Computed values

hexagonal-diamond Ge (P63/mmc), neutral Ge vacancy, 48-atom cell | PBEsol | mean outward shift of the defect site's first shell of neighbours: -0.432 Å | largest shift of a host atom: 0.490 Å
LaNiBN (P4/nmm), (100)-oriented surface, 5.6 Å film | LDA | density of states within about 0.2 eV of the Fermi level: 0.529 states/eV per atom
TiMoN2 (P-3m1), (10-10)-oriented surface, 9.8 Å film | PET-OMat-S (machine-learned potential) | surface energy: 1.51 J/m²
InGaBi2 (P4_2/nmc), (001)-oriented surface, 14.8 Å film | PBE | surface energy: 0.18 J/m²
LiZn3 (P63/mmc) | r²SCAN | density of states within about 0.2 eV of the Fermi level: 0.245 states/eV per atom
Cu2SeTe (Pmm2), sheet, 2 layers | r2SCAN+rVV10 | theoretical band gap: 0.00 eV
CuMgS2 (C2/m), (100)-oriented surface, 10.0 Å film | PBEsol | surface energy: 0.50 J/m²
InGa3O6 (R3) | PBE | theoretical band gap: 1.83 eV [lab value: (In0.25Ga0.75)2O3 (alloy): band gap = 4.55 eV (film)]
MgScGaO4 (R3m) | PBEsol | lattice constant a: 3.299 Å | lattice constant c: 25.05 Å | density: 4.283 g/cm³ | mean distance to the nearest neighbour: 1.971 Å | shortest distance between two atoms: 1.906 Å
monoclinic AlNbO4 (C2/m), (100) surface, 5.8 Å film | r²SCAN (remark: doubtful: it includes the strain energy of another functional's geometry) | surface energy: 0.74 J/m²
CrSiTe3 (R-3) | rev-vdW-DF2 | volume: 27.4 Å³ per atom
wurtzite MgSe (P6_3mc), (10-10)-oriented surface, 7.3 Å film | RPBE+D3 | theoretical smallest direct gap: 2.875 eV [lab value: bulk MgSe (zinc blende, F-43m): band gap = 4.05 eV (300 K)]